| Compound | Symmetry | Functional | Theoretical maximum solar cell efficiency for a film 100 nm thick [%] |
|---|---|---|---|
| Ge4SSeTe2 | #8 | r²SCAN with independent particles and HSE06's gap | 23.8 |
| orthorhombic GeSe | - | r²SCAN with independent particles and HSE06's gap | 14.7 |